Simulation summary

According to DFT (PBEsol), rutile TiO2 with 4 Ti replaced by Mg and 8 by Ta in a supercell of 12 formula units (most favorable arrangement found, cell and ions relaxed, space group P42/mnm, axes referred to ideal rutile, a ≤ b) (remark: not checked against measurements) has an a of 4.727 Å, a lattice parameter b of 4.727 Å, a c lattice parameter of 3.059 Å and a volume per f.u. of 34.18 Å^3.
At the PBEsol ΔSCF on r2SCAN+rVV10 geometries level, a Hf atom (in Cl3Hf; bonded to 3 Cl, and to 2 F and O of the surface) of reacted HfCl4 (split into Cl3Hf (on F and O) and Cl (on Al)) on Al2O3 (amorphous, 7.2 surface F per nm²) (surface coverage 0.90 nm⁻²) (remark: its lab check passed, but had no case like this; one small patch, and a learned potential made the glass; the surface is metastable, as it has a lower form; its calibration, in a metal, may not carry over; other products may be lower; less sure for a transition metal in a compound) shows a Hf 4f7/2 BE (vs. E_vac of the adsorbate-free surface, one-point calibration to experiment) of 23.52 eV.
According to r2SCAN+rVV10, the etch step (*Ge)(*GeH)(*Si)Si(OH) + H2O(g) + H2O(g) → (*GeH)(*Si)Si(OH)2 + *GeH + H2O(g) (H2O breaking the Si-Ge back bond, with a second H2O as the proton's relay) on Si0.5Ge0.5(100)-(2×1), with one H on each dimer atom (at the Si that starts bonded to O at 1.66, Si at 2.36, Ge at 2.40 and Ge at 2.47 Å, whose 2.40 Å bond breaks, 1.22 nm² cell) (remark: its k-points omit Γ, so the gap may be too wide; one random arrangement of the alloy) has an E_LUMO of the reacted slab (E_vac = 0, any gas product removed) of -3.21 eV.
According to B2GP-PLYP-D3(BJ)//ωB97X-D3(BJ), the process In(O)H(g) + e⁻ → InH(g) + O⁺(g) + 2e⁻ (remark: not checked against measurements) has a thermodynamic threshold energy at 0 K of 17.08 eV.
At the HSE06 on r2SCAN geometries level, an O atom (bonded to 2 In and 1 Ga; 3.93 Å from the defect) at interstitial H (charge -1; as a hydroxyl; nearest metals Ga at 2.4 Å, In at 2.6 Å, Ga at 2.7 Å, Zn at 2.8 Å and In at 3.3 Å) in a-InGaZnO4 (remark: such values missed their lab check; a learned potential made the glass; it may ionize in a larger cell; metals trap two of the electrons, and in HSE06 such forms are almost never as stable as charge +1) shows a nuclear quadrupole coupling constant C_Q of ¹⁷O of 4.83 MHz.
At the r2SCAN+rVV10 level, SiMe3(NHSiMe3) adsorbed on hydroxylated rutile SnO2(110), with 4.7 terminal OH and 4.7 bridging OH per nm² (molecular adsorbate, areal density 0.78 nm⁻²) shows a shortest H-bond distance r(H···N), surface O-H donor of 1.93 Å and a largest change in Si–N bond distance upon adsorption of 0.020 Å.
According to r2SCAN+rVV10, the reaction 1/2 H2(g) → H(surface) on initially clean Ni(110) after adsorption of 1.5 H atoms per nm² (in-plane supercell area: 0.68 nm2) (remark: this method missed its lab check; its electronic state is in doubt) has a ΔEr averaged over coverage from 0 to this value of -0.48 eV.
At the optB88-vdW//r2SCAN+rVV10 level, the reaction Ru(EtCp)(NC4H4) → Ru(EtCp)* + NC4H4* (Ru(EtCp)(NC4H4) = (ethylcyclopentadienyl)(pyrrolyl)ruthenium) at a full inhibitor layer of acetic acid (bound by AcOH → C2H3O2* + ½ H2; 7.6 per nm²) on bare Ru(0001) (1.57 nm² cell) (remark: not checked against measurements; a structure isn't fully relaxed; a surface atom is drawn up, over an unknown barrier; from a constrained structure, not a true saddle; its electronic state is in doubt; the inhibitors move aside, over an unknown barrier) shows an ETS − E(separated reactants) of 7.13 eV, a surface reaction barrier starting from the adsorbed state of 7.82 eV and a TS energy on the inhibited surface relative to that on the uninhibited surface, each at its best site of 10.28 eV.